First-principles data

CdTe(110) deposited on GeAsSe(001) by r2SCAN+rVV10 → work of separation 0.166 J/m², shortest distance across 3.55 Å, interface dipole -0.0343 eV
NbRuSb(110) deposited on ZrSiO4(100) by r2SCAN+rVV10 → work of separation 1.62 J/m², shortest distance across 2.06 Å, interface dipole 0.0463 eV